Simulation summary

B2GP-PLYP-D3(BJ)//ωB97X-D3(BJ) predicts that the gas-phase dissociative ionization e⁻ + MgCpBr → MgBr + Cp⁺ + 2 e⁻ (remark: not checked against measurements) has a thermochemical threshold Eth(0 K) of 11.76 eV.